{"formula": "ordered Cd0.5Hg0.5S", "sg": "P3m1, trigonal", "case": "+2% uniaxial strain along [0001], other dimensions held", "xc": "GGA-PBEsol", "frequency of the lowest Γ-point optical mode (negative values denote imaginary frequencies) [cm⁻¹]": 34.82}
{"formula": "HgMg2O3", "sg": "P-3m1, trigonal", "xc": "GGA-PBEsol", "computed direct gap E_g,dir [eV]": 1.053}
{"formula": "Pb2ZrTiO6", "sg": "P4/mmm", "xc": "GGA-PBEsol", "remark": "doubtful: it includes the strain energy of another functional's geometry", "E_f [eV atom⁻¹]": -2.44}
{"formula": "AlCu", "sg": "P-6m2, hexagonal", "case": "-2.25% uniaxial strain along [0001]", "xc": "r²SCAN", "N(E) within ~0.2 eV of E_F [states/eV per atom]": 0.221, "average v_F [10⁵ m/s]": 8.509, "strain energy [meV atom⁻¹]": 5.196, "σ_uniaxial (tensile > 0) [GPa]": -5.780}
{"formula": "Hg6S5Te", "sg": "P3m1", "xc": "PET-OMat-S (machine-learned potential)", "G_Hill [GPa]": 14.84, "VRH Young's modulus [GPa]": 40.10, "elastic stiffness coefficient c11 [GPa]": 63.77, "elastic stiffness coefficient c12 [GPa]": 36.14, "elastic stiffness coefficient c13 [GPa]": 31.82, "elastic stiffness coefficient c33 [GPa]": 77.96}
{"formula": "AuLi2Sb", "sg": "F-43m, cubic", "case": "+2.4% uniaxial strain along [111]", "xc": "LAK", "N(E) within ~0.2 eV of E_F [states/eV per atom]": 0.062, "strain energy [meV atom⁻¹]": 2.750, "σ_uniaxial (tensile > 0) [GPa]": 1.639}
{"formula": "Ga2MgLiGe2", "sg": "P3m1, trigonal", "xc": "GGA-PBE", "N(E) within ~0.2 eV of E_F [states/eV per atom]": 0.294}
{"formula": "PbSnSi6", "sg": "R3m, rhombohedral", "xc": "GFN1-xTB (tight binding)", "elastic stiffness coefficient c44 [GPa]": 13.92, "Voigt-Reuss-Hill Poisson ratio ν_VRH": 0.368, "longitudinal sound speed in the polycrystalline material [km/s]": 3.910, "speed of sound (shear waves, polycrystal) [km/s]": 1.784, "θ_D from the mean sound velocity [K]": 205.8}
{"formula": "Ba2Mn2As2O", "sg": "P63/mmc", "xc": "GGA-PBEsol", "remark": "not the ground state", "volume [Å3/atom]": 23.0}
{"formula": "InGa7PAs7", "sg": "Cm", "case": "+1% biaxial strain in the (001) plane", "xc": "GGA-PBE", "volume [Å3/atom]": 24.4}
{"formula": "Ga2CaAs2", "sg": "P2_1/c, monoclinic", "case": "on the lattice of BaGa2As2", "xc": "GGA-PBEsol", "computed direct gap E_g,dir [eV]": 0.991}
{"formula": "Si5C3Ge2", "sg": "R3m, rhombohedral", "case": "+2% biaxial strain in the (0001) plane", "xc": "GGA-PBE", "strain perpendicular to the (0001) plane [%]": -1.348}
{"formula": "HfSiC2", "sg": "P6_3mc, hexagonal", "xc": "GGA-PBE", "E_f [eV atom⁻¹]": -0.08}
{"formula": "dicesium trisulfide", "sg": "Cmc2_1, orthorhombic", "xc": "DFT-LDA", "directionally averaged hole effective mass (harmonic mean) [mₑ]": 2.406}
{"formula": "BiSbTe3", "sg": "P3m1, trigonal", "case": "+3% uniaxial strain along [11-20]", "xc": "r²SCAN+D3(BJ)", "a [angstrom]": 4.346, "unit cell dimension c [angstrom]": 30.69, "density [g/cm³]": 6.954, "average nearest-neighbour interatomic distance [angstrom]": 3.062, "shortest bond length from Sb to its first coordination sphere [angstrom]": 3.002, "d_max from Sb to its first coordination shell [angstrom]": 3.188}
{"formula": "AsMnSe3", "sg": "C2/m", "xc": "rev-vdW-DF2", "volume [Å3/atom]": 22.5}